## NaN3 (C2/m)
r2SCAN+rVV10 results
crystallographic density Dx: 2.00 g/cm³
E_hull (compound itself excluded from the hull): -17 meV per atom
cohesion energy: 4.05 eV per atom
measured: NaN3 (R-3m): density = 1.8 g/cm³

## LaScSb (I4/mmm), spin polarization neglected
r²SCAN results
crystallographic density Dx: 5.87 g/cm³
cohesion energy: 4.51 eV per atom
DOS(EF): 1.27 per eV per atom